Computed values

At the harmonic transition-state theory on optB88-vdW//rev-vdW-DF2 level, the reaction Mo(CH2CHCH2)Cp(CO)2* → MoCp(CO)2* + CH2CHCH2* on Mo(110) precovered with 1.7 (Cp) per nm² (1.75 nm² surface supercell) (remark: the same calculation in rev-vdW-DF2 missed its lab check on clean surfaces' barriers; no saddle, as the path falls straight to the products; may be too fast, as any rise to the separated fragments isn't counted) shows a log10 of the reaction probability per collision from the gas (300 °C, if the layer doesn't block it) of 0.0.

At the harmonic transition-state theory on rev-vdW-DF2 level, the reaction Rh(acac)3* → Rh(CH3C(O)CHC(CH2)O)(acac)2* + H* on Rh(111) precovered with 2.5 CH3 per nm² (1.57 nm² cell, acac: acetylacetonate) (remark: this method missed its lab check on clean surfaces' barriers; the search may have missed a lower arrangement of the layer; any barrier to entering the layer is left out; may be too fast, as any rise to the separated fragments isn't counted) shows a log10 of the reaction probability per collision from the gas (300 °C, if the layer doesn't block it) of 0.0.

According to harmonic transition-state theory on RPBE//rev-vdW-DF2, HCN(a) → CH(a) + N(a) on the Ru(0001) surface with a preadsorbed fluorine density of 7.9 atoms/nm² (1.02 nm² surface supercell) (remark: the layer rearranges into a higher form than its reference, and a lower one may exist; the barrier may be too low, as DFT didn't follow the whole path; any barrier to entering the layer is left out) has a log10 of the reaction probability per collision from the gas (300 °C, if the layer doesn't block it) of -9.7.

At the harmonic transition-state theory on RPBE//rev-vdW-DF2 level, the splitting of surface-bound NH3 into surface-bound NH2 and H on the iridium (111) surface already carrying 1.9 ethylcyclopentadienyl ligands per square nanometer (1.61 nm² surface supercell) (remark: any barrier to entering the layer is left out) shows a log10 of the reaction probability per collision from the gas (300 °C, if the layer doesn't block it) of -12.7.

According to harmonic transition-state theory on RPBE//rev-vdW-DF2, the reaction SiH4* → SiH3* + H* on Si-terminated tetragonal MoSi2(112) precovered with 4.0 N(CH3)2 per nm² (1.24 nm² surface supercell) (remark: the saddle has no imaginary mode on a rigid slab) has a log10 of the reaction probability per collision from the gas (300 °C, if the layer doesn't block it) of -18.1.